Calculated properties

Calculations on the aqueous cleavage of the In-O bond of InF2(H2O)-OIn(OH)2(H2O) (a cluster model of In2O3) by HF2⁻ (3 further explicit waters, etchant at 1 mol/L, a path on which the metal first binds the new group) with ωB97M-V/C-PCM//B3LYP-D4 (remark: this method missed its lab check; the change with temperature is unreliable; the metal has fewer neighbors than in many solids, so may react far more easily than its film; the metal may hold too few waters; ωB97M-V's barriers on metals are below measured ones; forms with a further bridge, which can be much lower, were left out) yield a log10 of the Eyring rate constant per bond (s⁻¹) at 80 °C and 1 M etchant of 5.2. Calculations on Zn–S bond oxidation in Zn(OH)(H2O)2-SH (ZnS cluster model) by aqueous Br2 (3 additional explicit water molecules, 1 M etchant, stepwise oxidation) with LC-ωPBE-D3(BJ)/SMD//B3LYP-D4 (remark: this method missed its lab check; the change with temperature is unreliable; the metal has fewer neighbors than in many solids, so may react far more easily than its film; the metal may hold too few waters; ωB97M-V's barriers on metals are below measured ones) yield a log10 of the Eyring rate constant per bond (s⁻¹) at 80 °C and 1 M etchant of 4.8.